Calculated properties

CaCl2 (calcium chloride) (No. 60) by r²SCAN+rVV10, at 0 K, by one route => spontaneous electric polarisation (Ps) 0.0 μC/cm²
SrAl2GeO6 (No. 63) by r2SCAN => net spin moment 0.0 μ_B/atom
RbCdSb (P63/mmc) by r²SCAN+rVV10 with independent particles and HSE06's gap => ε∞ (IPA) 10.38, polarization anisotropy of the absorption onset 1.55 eV, theoretical maximum solar cell efficiency for a film 500 nm thick 24.5 %, α(589 nm) 11.42 per μm
ZrAl2B4 (zirconium aluminum boride) (No. 71) by r2SCAN => logarithmic average phonon frequency ω_log in r2SCAN 36.5 meV, clean-limit London penetration depth (r2SCAN) 49 nm, ξ_clean (r²SCAN) 94 nm, superconducting gap variation over the Fermi surface (r2SCAN) 70 %, r2SCAN-calculated λ × mean-squared phonon energy 1425 meV²